Computed values

compound & symmetry & method & bulk modulus [GPa] \\
\hline
Zn8S6TeSe & Pm & Stillinger-Weber (force field) & 90 \\
Ca$_{2}$MgAsBi & Cmc2$_{1}$ & PET-OMAD-S+D3(BJ) (machine-learned potential) & 42 \\
La2HFCl4 & C2/m & rVV10 & 31 \\
CoIr2Cu3Al3 & Fmm2 & PET-OMat-S (machine-learned potential) & 170 \\
Zn$_{5}$PdPt$_{4}$ & P4/mmm & PET-MAD-S 1.6 (machine-learned potential) & 167 \\
Sn$_{4}$Rh$_{6}$La & P-6m2 & PBEsol & 163 \\
chalcopyrite AlCuTe$_{2}$ & - & r²SCAN & 56 \\
CaAlGaB2O7 & R3c & MACE-MPA-0 (machine-learned potential) & 98 \\
SnPbCa$_{2}$O$_{6}$ & P2$_{1}$/c & PBEsol & 138 \\
NaBaNb2O6 & P4/mmm & PBEsol & 190 \\
Zn$_{3}$HgSe$_{3}$Te & Pm & Stillinger-Weber (force field) & 66 \\
Hf$_{2}$ScSi$_{2}$ & P4/mbm & PBEsol & 133 \\